Simulation summary

Formula & Method & Valence offset (film less substrate) [eV] & Conduction offset (film less substrate) [eV] & experiment \\
\hline
F$\bar{4}$3m InSb(110)/Fd$\bar{3}$m Ge(110) & r2SCAN+rVV10 with HSE06 band edges & -0.398 & -0.980 & the interface of Ge with InSb: valence band offset = 0 eV (in size, Ge overlayer on InSb substrate, photoemission), conduction band offset = 0.5 eV (Ge's edge is the higher, (110) face, amorphous Ge on InSb(110), photoemission) \\
P213 ZrOS(110) on Pm-3m SrTiO3(110) & r2SCAN+rVV10 with HSE06 band edges & 1.62 & 1.77 & - \\